First-principles data

Task: estimate the HSE06 result for F_Se point defect in 1L Janus MoSSe (2H), free-standing (remark: a charge is only barely stable; such values missed their lab check).
Answer: ε(0/-1) − Ev 2.04 eV, Ec − ε(0/-1) 0.06 eV and ε(0/-1) − E_vac -4.03 eV

Q: What does ωB97M-V/SMD//B3LYP-D4 give for the third transition state in the aqueous cleavage of the Si-O bond of Si(OH)3-OB(OH)3⁻ (a cluster model of borosilicate glass) by HF with H3O⁺ (3 further explicit waters, etchant at 1 mol/L, its parts already together, associative path; at this point: H transfer)?
A: The Wiberg bond order between the central Si and the leaving O is 0.59, the partial charge on the central Si from IAO population analysis is 1.93 e and the IAO charge q(O) of the leaving atom is -0.79 e.

Q: What does r2SCAN give for interstitial O in wurtzite GaN (P63mc) (charge 0, Cs symmetry, local vibrational mode: the 3rd highest of 3, in a phonon gap)?
A: The mode kinetic energy fraction on N at 1.46 Å from the defect's O is 0.43, the fraction of the mode's kinetic energy localized on the defect's O atom is 0.32, the mode KE fraction on one Ga (1.82 Å from defect O) is 0.05, the modal KE fraction (nearby Ga, higher value of 2) is 0.04, the fraction of the mode's kinetic energy on a nearby Ga atom (smaller contribution of 2 such atoms) is 0.04 and the vibration angle of the defect's O atom with respect to the c-axis is 65 degrees.

Task: estimate the r2SCAN+rVV10 result for the reaction Si-O + HF → Si-F + H-O of one molecule with one Si-O bond in borophosphosilicate glass with three B and two P to 14 Si (modelled as Si28B6P4O75) (at one 1.6 Å bond picked for a low transition state, with the attacked Si bonded to 4 O, and the leaving O to 2 Si at an angle of 138° to the bond, in the product) (remark: the glass is a bond-switching model).
Answer: attacked-Si Bader charge 3.26 e, net Bader charge on the departing O -1.49 e, partial charge (Bader) on the molecule's F -0.85 e and Bader effective charge of the H atom that undergoes transfer 0.69 e

Q: What does transition-state theory on optB88-vdW//r2SCAN+rVV10 give for RuO4 adsorbed on a full inhibitor layer of 3-hexyne (bound by hexyne → C6H9* + ½ H2; 2.7 per nm²), less one molecule per cell, on bare Cu(111) (1.48 nm² cell, gas at 10 Pa) (remark: not checked against measurements; with estimated vibrations)?
A: The log10(equilibrium coverage) of the molecularly adsorbed species at 250 °C, as a fraction of sites and with reactions neglected is 0.0.

Task: estimate the PBEsol result for perovskite-type SrTiO₃ incorporating 1 Al on the Ti sublattice and 1 H in the interstices per 8 formula units (most favorable arrangement found, P1 symmetry, no external stress) (remark: not checked against measurements).
Answer: lowest Γ-point optical phonon frequency (41-atom cell, no LO-TO splitting) 30 cm⁻¹ and highest optical phonon frequency at q = 0 (41-atom cell, no non-analytical correction) 3272 cm⁻¹

Q: What does r2SCAN-D4//ωB97X-D3(BJ) give for the gas-phase ion-pair formation e⁻ + HfCl3(Me-amd) → HfCl3⁺ + Me-amd⁻ + e⁻ (Me-amd: N,N'-dimethylacetamidinato) (remark: not checked against measurements)?
A: The thermochemical threshold Eth(0 K) is 11.15 eV.

Task: estimate the LAK on r2SCAN geometries result for an O atom (bonded to 4 Zn; 3.08 Å from the defect) at interstitial H (charge +1; as a hydroxyl; nearest metals Ga at 2.2 Å, Zn at 2.4 Å, Zn at 2.5 Å, Zn at 2.6 Å and Ga at 2.7 Å) in amorphous gallium zinc oxide with an atomic Ga:Zn ratio of 1:1 (remark: such values missed their lab check; a learned potential made the glass).
Answer: ¹⁷O quadrupolar coupling constant C_Q 3.24 MHz

Q: What does ωB97M-V/SMD//B3LYP-D4 with 12 explicit outer waters give for the aqueous equilibrium [Fe(CH3N5)(OH)(H2O)4]²⁺ + CH2N5⁻ ⇌ [Fe(CH3N5)2(OH)2(H2O)2]⁺ + H2O (ligand, in any protonation state: 5-aminotetrazolate) (remark: this method missed its lab check; the method's mean absolute error on like measurements is 1.8 log units)?
A: The log10 of the stability constant at 25 °C is 2.6 and the standard molar Gibbs energy of reaction at 25 °C is -14.6 kJ/mol.

Task: estimate the r2SCAN+rVV10 result for the reaction BH2* → BH* + H* (decomposition of an adsorbed fragment; the group's H moves to a surface Si atom that is three or more bonds from its site, and its B atom bonds to a surface Si atom that is two bonds from its site) at the two atoms of one dimer (Si-BH2 and Si-H) on Si(001)-2×1 surface with a single subsurface P atom beneath the reactive site, otherwise clean (A = 2.36 nm² per surface cell) (remark: its electronic state is in doubt; the surface rearranged as it relaxed).
Answer: transition-state interatomic distance of the H–Si bond made in the reaction 1.71 Å, transition-state interatomic distance of the B–Si bond made in the reaction 2.05 Å, transition-state interatomic distance of the B–H bond broken in the reaction 1.53 Å and lower bound on the size of the imaginary frequency along the reaction coordinate at the TS 458 cm⁻¹

Task: estimate the HSE06 result for substitutional N on the O site in amorphous In-Ga-O (In:Ga = 3:1) (fourfold O site in the pristine host, with Ga at 1.91 Å and In at 2.20, 2.21 and 2.33 Å) (remark: a learned potential made the glass; not checked against measurements, and a related check on crystals missed; the RPA puts such levels lower in energy; one site in one model).
Answer: Ec − ε(+1/-1) 0.63 eV

Q: What does a mean-field microkinetic model on r2SCAN+rVV10//rev-vdW-DF2 (worse than guessing on published processes) give for ABC-type thermal ALD of Ir on Ir(111) (A = Ir(C2H4)2Cp, B = O₂, C = NH₃) (doses: 10 Pa for 2 s then 100 Pa for 10 s then 100 Pa for 10 s, with 5 s purges) (remark: this model missed its lab check; the model has no sink for the precursor's carbon, so any that stays limits growth; no sign that the precursor is stable)?
A: The highest temperature of the ALD window, scanned from 50 to 400 °C is 400 °C.